Calculated properties

Calculations on trigonal RbLiTeBr<sub>6</sub> (space group P312) with HISS yield an average electron effective mass of 1.52 m_0. With WC, we obtain for tetragonal BeZnGe<sub>2</sub>As<sub>4</sub> (space group I-4) an average electron effective mass of 0.20 m_0. With GGA-PBEsol, we obtain for ScAuO2 (space group P63/mmc) (+1% biaxial strain in the (0001) plane) (remark: doubtful) an average electron effective mass of 0.77 m_0. With HISS, we obtain for monoclinic SrGe<sub>4</sub>O<sub>9</sub> (space group C2) an average electron effective mass of 0.38 m_0. With PBEsol+SOC, we obtain for monoclinic RbSnH (space group P2<sub>1</sub>/m) an average electron effective mass of 0.14 m_0. Calculations on Ga4NSbPAs (space group I-4) with HSE yield an average electron effective mass of 0.08 m_0. Calculations on triclinic BaB<sub>2</sub>SiTe<sub>6</sub> (space group P1) with GGA-PBEsol yield an average electron effective mass of 0.46 m_0. Calculations on rhombohedral CdGeIn<sub>4</sub>O<sub>8</sub> (space group R3m) with PBEsol+D3(BJ) (remark: doubtful: the gap is so narrow that the bands may be inverted) yield an average electron effective mass of 0.84 m_0.